First-principles data

Within Boltzmann equation in r2SCAN+U, with Al's mass set to 175, delafossite AlCuO2 (R-3m) (temperature: 300, mass of: Al, mass: 175.0) is found to have a share of the lattice thermal conductivity that is tunnelling between modes at 300 K by the Boltzmann equation in r2SCAN+U, with one element's mass changed of 0.26 %, a share of the heat-carrying phonons' scattering that is by four-phonon collisions at 300 K by the Boltzmann equation in r2SCAN+U, with one element's mass changed of 12.2 %, a free path beyond which half of the heat is carried at 300 K by the Boltzmann equation in r2SCAN+U, with one element's mass changed of 220.1 nm, a lattice thermal conductivity along a at 300 K by the Boltzmann equation in r2SCAN+U, with one element's mass changed of 33.01 W/(m K), a lattice thermal conductivity along b at 300 K by the Boltzmann equation in r2SCAN+U, with one element's mass changed of 33.01 W/(m K) and a lattice thermal conductivity along c at 300 K by the Boltzmann equation in r2SCAN+U, with one element's mass changed of 45.57 W/(m K).
CuKO2 (Cmcm) (temperature: 300, mass of: K, mass: 12.0) was studied in Boltzmann equation in r2SCAN+U, with K's mass set to 12, where its share of the lattice thermal conductivity that is tunnelling between modes at 300 K by the Boltzmann equation in r2SCAN+U, with one element's mass changed equals 3.47 %, its share of the heat-carrying phonons' scattering that is by four-phonon collisions at 300 K by the Boltzmann equation in r2SCAN+U, with one element's mass changed equals 16.3 %, its free path beyond which half of the heat is carried at 300 K by the Boltzmann equation in r2SCAN+U, with one element's mass changed equals 15.2 nm, its lattice thermal conductivity along a at 300 K by the Boltzmann equation in r2SCAN+U, with one element's mass changed equals 2.47 W/(m K), its lattice thermal conductivity along b at 300 K by the Boltzmann equation in r2SCAN+U, with one element's mass changed equals 3.97 W/(m K) and its lattice thermal conductivity along c at 300 K by the Boltzmann equation in r2SCAN+U, with one element's mass changed equals 17.28 W/(m K).
NiBaO2 (Cmcm) (temperature: 300, mass of: Ba, mass: 300.0) was studied in Boltzmann equation in r2SCAN+U, with Ba's mass set to 300, where its share of the lattice thermal conductivity that is tunnelling between modes at 300 K by the Boltzmann equation in r2SCAN+U, with one element's mass changed equals 2.90 %, its share of the heat-carrying phonons' scattering that is by four-phonon collisions at 300 K by the Boltzmann equation in r2SCAN+U, with one element's mass changed equals 13.8 %, its free path beyond which half of the heat is carried at 300 K by the Boltzmann equation in r2SCAN+U, with one element's mass changed equals 10.4 nm, its lattice thermal conductivity along a at 300 K by the Boltzmann equation in r2SCAN+U, with one element's mass changed equals 2.09 W/(m K), its lattice thermal conductivity along b at 300 K by the Boltzmann equation in r2SCAN+U, with one element's mass changed equals 2.16 W/(m K) and its lattice thermal conductivity along c at 300 K by the Boltzmann equation in r2SCAN+U, with one element's mass changed equals 13.75 W/(m K).
Cu2PbO2 (C2/c) (temperature: 300, mass of: Pb, mass: 85.5) was studied in Boltzmann equation in r2SCAN+U, with Pb's mass set to 85.5, where its share of the lattice thermal conductivity that is tunnelling between modes at 300 K by the Boltzmann equation in r2SCAN+U, with one element's mass changed equals 6.47 %, its share of the heat-carrying phonons' scattering that is by four-phonon collisions at 300 K by the Boltzmann equation in r2SCAN+U, with one element's mass changed equals 23.3 %, its free path beyond which half of the heat is carried at 300 K by the Boltzmann equation in r2SCAN+U, with one element's mass changed equals 13.7 nm, its lattice thermal conductivity along a at 300 K by the Boltzmann equation in r2SCAN+U, with one element's mass changed equals 3.02 W/(m K), its lattice thermal conductivity along b at 300 K by the Boltzmann equation in r2SCAN+U, with one element's mass changed equals 2.85 W/(m K) and its lattice thermal conductivity along c at 300 K by the Boltzmann equation in r2SCAN+U, with one element's mass changed equals 3.56 W/(m K).
Within Boltzmann equation in r2SCAN+U, with Hf's mass set to 47.9, HfW3O8 (P3m1) (temperature: 300, grain: 50, mass of: Hf, mass: 47.9) is found to have a share of the lattice thermal conductivity that is tunnelling between modes at 300 K by the Boltzmann equation in r2SCAN+U, with one element's mass changed of 1.05 %, a share of the heat-carrying phonons' scattering that is by four-phonon collisions at 300 K by the Boltzmann equation in r2SCAN+U, with one element's mass changed of 2.0 %, a free path beyond which half of the heat is carried at 300 K by the Boltzmann equation in r2SCAN+U, with one element's mass changed of 136.0 nm, a lattice thermal conductivity along a at 300 K by the Boltzmann equation in r2SCAN+U, with one element's mass changed of 20.72 W/(m K), a lattice thermal conductivity along b at 300 K by the Boltzmann equation in r2SCAN+U, with one element's mass changed of 20.72 W/(m K) and a lattice thermal conductivity along c at 300 K by the Boltzmann equation in r2SCAN+U, with one element's mass changed of 13.71 W/(m K).
Within Boltzmann equation in r2SCAN+U, with Ga's mass set to 27, delafossite GaCuO2 (R-3m) (temperature: 300, mass of: Ga, mass: 27.0) is found to have a share of the lattice thermal conductivity that is tunnelling between modes at 300 K by the Boltzmann equation in r2SCAN+U, with one element's mass changed of 0.61 %, a share of the heat-carrying phonons' scattering that is by four-phonon collisions at 300 K by the Boltzmann equation in r2SCAN+U, with one element's mass changed of 13.1 %, a free path beyond which half of the heat is carried at 300 K by the Boltzmann equation in r2SCAN+U, with one element's mass changed of 48.7 nm, a lattice thermal conductivity along a at 300 K by the Boltzmann equation in r2SCAN+U, with one element's mass changed of 32.10 W/(m K), a lattice thermal conductivity along b at 300 K by the Boltzmann equation in r2SCAN+U, with one element's mass changed of 32.10 W/(m K) and a lattice thermal conductivity along c at 300 K by the Boltzmann equation in r2SCAN+U, with one element's mass changed of 47.78 W/(m K).
Hg2WO4 (C2/c) (temperature: 300, mass of: Hg, mass: 65.4) was studied in Boltzmann equation in r2SCAN+U+rVV10, with Hg's mass set to 65.4, where its share of the lattice thermal conductivity that is tunnelling between modes at 300 K by the Boltzmann equation in r2SCAN+U, with one element's mass changed equals 8.47 %, its share of the heat-carrying phonons' scattering that is by four-phonon collisions at 300 K by the Boltzmann equation in r2SCAN+U, with one element's mass changed equals 15.0 %, its free path beyond which half of the heat is carried at 300 K by the Boltzmann equation in r2SCAN+U, with one element's mass changed equals 26.0 nm, its lattice thermal conductivity along a at 300 K by the Boltzmann equation in r2SCAN+U, with one element's mass changed equals 2.92 W/(m K), its lattice thermal conductivity along b at 300 K by the Boltzmann equation in r2SCAN+U, with one element's mass changed equals 1.34 W/(m K) and its lattice thermal conductivity along c at 300 K by the Boltzmann equation in r2SCAN+U, with one element's mass changed equals 3.72 W/(m K).
Mg2W3O8 (P63mc) (temperature: 300, mass of: Mg, mass: 65.4) was studied in Boltzmann equation in r2SCAN+U, with Mg's mass set to 65.4, where its share of the lattice thermal conductivity that is tunnelling between modes at 300 K by the Boltzmann equation in r2SCAN+U, with one element's mass changed equals 1.24 %, its share of the heat-carrying phonons' scattering that is by four-phonon collisions at 300 K by the Boltzmann equation in r2SCAN+U, with one element's mass changed equals 1.9 %, its free path beyond which half of the heat is carried at 300 K by the Boltzmann equation in r2SCAN+U, with one element's mass changed equals 97.2 nm, its lattice thermal conductivity along a at 300 K by the Boltzmann equation in r2SCAN+U, with one element's mass changed equals 21.26 W/(m K), its lattice thermal conductivity along b at 300 K by the Boltzmann equation in r2SCAN+U, with one element's mass changed equals 21.26 W/(m K) and its lattice thermal conductivity along c at 300 K by the Boltzmann equation in r2SCAN+U, with one element's mass changed equals 10.23 W/(m K).
Within Boltzmann equation in r2SCAN+U, with O's mass set to 32, delafossite CuRhO2 (R-3m) (temperature: 300, mass of: O, mass: 32.0) is found to have a share of the lattice thermal conductivity that is tunnelling between modes at 300 K by the Boltzmann equation in r2SCAN+U, with one element's mass changed of 0.14 %, a share of the heat-carrying phonons' scattering that is by four-phonon collisions at 300 K by the Boltzmann equation in r2SCAN+U, with one element's mass changed of 18.6 %, a free path beyond which half of the heat is carried at 300 K by the Boltzmann equation in r2SCAN+U, with one element's mass changed of 64.7 nm, a lattice thermal conductivity along a at 300 K by the Boltzmann equation in r2SCAN+U, with one element's mass changed of 57.66 W/(m K), a lattice thermal conductivity along b at 300 K by the Boltzmann equation in r2SCAN+U, with one element's mass changed of 57.66 W/(m K) and a lattice thermal conductivity along c at 300 K by the Boltzmann equation in r2SCAN+U, with one element's mass changed of 50.43 W/(m K).
Within Boltzmann equation in r2SCAN+U, with Cu's mass set to 4, LuCu6Ta7O22 (C2) (temperature: 300, mass of: Cu, mass: 4.0) is found to have a share of the lattice thermal conductivity that is tunnelling between modes at 300 K by the Boltzmann equation in r2SCAN+U, with one element's mass changed of 32.53 %, a share of the heat-carrying phonons' scattering that is by four-phonon collisions at 300 K by the Boltzmann equation in r2SCAN+U, with one element's mass changed of 9.6 %, a free path beyond which half of the heat is carried at 300 K by the Boltzmann equation in r2SCAN+U, with one element's mass changed of 10.6 nm, a lattice thermal conductivity along a at 300 K by the Boltzmann equation in r2SCAN+U, with one element's mass changed of 2.74 W/(m K), a lattice thermal conductivity along b at 300 K by the Boltzmann equation in r2SCAN+U, with one element's mass changed of 2.84 W/(m K) and a lattice thermal conductivity along c at 300 K by the Boltzmann equation in r2SCAN+U, with one element's mass changed of 2.40 W/(m K).
Within Boltzmann equation in r2SCAN+U, with O's mass set to 48, delafossite CoAgO2 (R-3m) (temperature: 300, grain: 50, mass of: O, mass: 48.0) is found to have a share of the lattice thermal conductivity that is tunnelling between modes at 300 K by the Boltzmann equation in r2SCAN+U, with one element's mass changed of 0.15 %, a share of the heat-carrying phonons' scattering that is by four-phonon collisions at 300 K by the Boltzmann equation in r2SCAN+U, with one element's mass changed of 10.3 %, a free path beyond which half of the heat is carried at 300 K by the Boltzmann equation in r2SCAN+U, with one element's mass changed of 63.7 nm, a lattice thermal conductivity along a at 300 K by the Boltzmann equation in r2SCAN+U, with one element's mass changed of 60.15 W/(m K), a lattice thermal conductivity along b at 300 K by the Boltzmann equation in r2SCAN+U, with one element's mass changed of 60.15 W/(m K) and a lattice thermal conductivity along c at 300 K by the Boltzmann equation in r2SCAN+U, with one element's mass changed of 29.93 W/(m K).